Task: estimate the r2SCAN+rVV10 with HSE06 band edges result for SiO2(110) (I-42d) covered by Sr(0001) (remark: this method failed a lab check: a barrier's change between two metals on one substrate).
Answer: φ_Bn 1.39 eV and φ_Bp 6.44 eV

Task: estimate the r2SCAN+rVV10 with HSE06 band edges result for I4/mmm MoSi2(110) on R-3 ZnTiO3(0001) (remark: this method failed a lab check: a barrier's change between two metals on one substrate).
Answer: φ_Bn 2.02 eV and φ_Bp 2.74 eV

Task: estimate the r2SCAN+rVV10 with HSE06 band edges result for Si(100) covered by FePt(001) (remark: this method failed a lab check: a barrier's change between two metals on one substrate).
Answer: φ_Bn 0.564 eV and φ_Bp 0.552 eV

Task: estimate the r2SCAN+rVV10 with HSE06 band edges result for Pm-3n W(110) on Pa-3 MgTe2(110), fit 2 (remark: this method failed a lab check: a barrier's change between two metals on one substrate).
Answer: φ_Bn 0.809 eV and φ_Bp 0.933 eV